Within r2SCAN+rVV10, KPrO2 (10-14) covered by HoTl (100) (remark: this method failed a lab check: work of separation) is found to have an interfacial work of separation of 1.90 J/m2.
the monolayer molybdenum diselenide/zinc (10-10) interface was studied in r2SCAN+rVV10 with HSE06 band edges (remark: this method failed a lab check: a barrier's change between two contacts, against spectra), where its Φ_Bn equals 0.713 eV and its Φ_Bp equals 1.09 eV.
Within r2SCAN+rVV10, W(110) on In2O3(0001) (corundum structure) (remark: this method failed a lab check: a work of adhesion's change between two substrates) is found to have an interfacial work of separation of 2.21 J/m2, a W_adh (upper limit 2 × metal surface energy) of 2.21 J/m2 and an angle of contact of 116 degrees.
Within r2SCAN+rVV10 with HSE06 band edges, the ditantalum silicide (101)/magnesium germanide (111) contact (remark: this method failed a lab check: a barrier's change between two metals on one substrate) is found to have a Φ_Bn of 0.127 eV and a Φ_Bp of 0.294 eV.
cadmium bromide (0001) [4H polytype] covered by Co2FeSi (111) was studied in r2SCAN+rVV10, where its shortest film–substrate distance equals 2.53 Å and its interface dipole equals 0.101 eV.
Within r2SCAN+rVV10, Zn3Mo2O9 (001) covered by Ag3AsSe3 (11-20) is found to have an interfacial work of separation of 0.466 J/m2, a shortest film–substrate distance of 2.35 Å and an interface dipole of -0.233 eV.
Within r2SCAN with HSE06 band edges, aluminum deposited on zinc sulfide (001) (remark: this method failed a lab check: a barrier's change between two contacts on one III–V crystal; this method failed a lab check: a barrier's change between two nitrides or other such compounds on Si or Ge) is found to have a Φ_Bn of 0.888 eV and a Φ_Bp of 2.47 eV. When Al on ZnS is measured, the Schottky barrier for electrons is 0.8 eV (300 K, n-type; average where reported values spread).
Within r2SCAN+rVV10, Fm-3m KBr(100) on P-6m2 GaSe(0001) is found to have an interfacial work of separation of 0.203 J/m2, a shortest film–substrate distance of 3.73 Å and an interface dipole of -0.206 eV.
Within a dielectric-dependent hybrid + SOC, the sodium tantalate/silver tantalate interface, (001) orientation, at the in-plane lattice constant of LaGaO3 is found to have a valence-band edge of NaTaO3 above that of AgTaO3 of -0.931 eV, a computed bandgap of NaTaO3 of 4.48 eV and a computed bandgap of AgTaO3 of 3.27 eV.
Within r2SCAN+rVV10 with HSE06 band edges, the thorium mononitride (100)/strontium oxide (100) contact, fit 2 (remark: this method failed a lab check: a barrier's change between two metals on one substrate) is found to have a Φ_Bn of 0.649 eV and a Φ_Bp of 4.13 eV.
Within r2SCAN+rVV10 with HSE06 band edges, titanium dioxide (112) [I41/amd] on top of Bi2MoO6 (100) is found to have a valence-band edge of TiO2 above that of Bi2MoO6 of -0.169 eV and a conduction-band edge of TiO2 above that of Bi2MoO6 of 0.378 eV.
Within DFT (r2SCAN), Ti2AlC deposited on cadmium sulfide (0001) is found to have an interface energy of -1.50 J/m2.
the InGaAs (87.5% In)/Al0.5Ga0.5As0.3125Sb0.6875 interface, (001) orientation, at the in-plane lattice constant of In0.375Al0.625As was studied in HSE06 + SOC, where its conduction-band edge of Al0.5Ga0.5As0.3125Sb0.6875 above that of In0.875Ga0.125As equals 1.06 eV, its valence-band edge of In0.875Ga0.125As above that of Al0.5Ga0.5As0.3125Sb0.6875 equals -0.283 eV, its computed bandgap of In0.875Ga0.125As equals 0.376 eV and its computed bandgap of Al0.5Ga0.5As0.3125Sb0.6875 equals 1.15 eV.
Fm-3m Al(111) on Aea2 Si2CN4(100) was studied in r2SCAN+rVV10, where its shortest film–substrate distance equals 1.88 Å and its interface dipole equals -0.657 eV.
Within r2SCAN+rVV10, Fm-3m NaCl(100) on Fd-3m Ge(100) is found to have an interfacial work of separation of 0.374 J/m2, a shortest film–substrate distance of 2.91 Å and an interface dipole of -1.59 eV.
germanium (111) covered by Ti2AlN (0001) was studied in r2SCAN+rVV10 (remark: this method failed a lab check: work of separation), where its interfacial work of separation equals 3.29 J/m2.